Calculated properties

* CoNiCu3 (space group I4mm), (110) surface, 3.5 Å film: r2SCAN+rVV10 average DOS within approximately ±0.2 eV of the Fermi level 0.718 states/eV per atom, spin polarization near the Fermi level -54.66 %, highest spin magnetic moment among all atomic sites 2.055 μB
* intermetallic Rh₃Pt (space group I4/mmm), (100) slab, 9.5 Å film: vdW-DF-C09 average DOS within approximately ±0.2 eV of the Fermi level 1.799 states/eV per atom
* Pd₂Se₃ (palladium selenide) (space group Pbcn), (010) slab, 13.0 Å film: r2SCAN+SOC average DOS within approximately ±0.2 eV of the Fermi level 0.572 states/eV per atom
* intermetallic ThPb₃, (111) thin film, about 11 Å thick, with Sn for the outermost Pb: r²SCAN average DOS within approximately ±0.2 eV of the Fermi level 0.767 states/eV per atom
* intermetallic Cr₂Rh₃Pt₄ (space group C2/m), (100) slab, 8.1 Å film: vdW-DF-cx (remark: not the ground state; doubtful) average DOS within approximately ±0.2 eV of the Fermi level 1.427 states/eV per atom, spin polarization near the Fermi level 34.72 %, highest spin magnetic moment among all atomic sites 3.116 μB
* intermetallic Ta₃NbMn₂, (110) thin film, about 9 Å thick ({110} on the underlying cubic axes), with Re for the outermost Mn: r²SCAN average DOS within approximately ±0.2 eV of the Fermi level 0.788 states/eV per atom
* CaFe2SiP, (100) film, about 8 Å thick, with Ba for the outermost Ca: vdW-DF-cx average DOS within approximately ±0.2 eV of the Fermi level 0.866 states/eV per atom, spin polarization near the Fermi level -35.81 %, highest spin magnetic moment among all atomic sites 1.593 μB
* WTi₃Mo₂C₆ (tungsten titanium molybdenum carbide) (space group C2/m), (100) slab, 9.2 Å film: vdW-DF2 average DOS within approximately ±0.2 eV of the Fermi level 0.439 states/eV per atom
* NbPtGe (niobium platinum germanide) (space group Pnma), (001) slab, 7.5 Å film: optB88-vdW average DOS within approximately ±0.2 eV of the Fermi level 0.761 states/eV per atom
* intermetallic TaPt₅, (110) thin film, about 14 Å thick ({311} on the underlying cubic axes), with Rh for the outermost Pt: HSE06 average DOS within approximately ±0.2 eV of the Fermi level 0.535 states/eV per atom
* Zr2Sn (space group Pnma), (001) surface, 4.6 Å film: PBEsol average DOS within approximately ±0.2 eV of the Fermi level 1.188 states/eV per atom
* WNi8 (space group I4/mmm), (001) surface, 7.1 Å film: r²SCAN average DOS within approximately ±0.2 eV of the Fermi level 1.425 states/eV per atom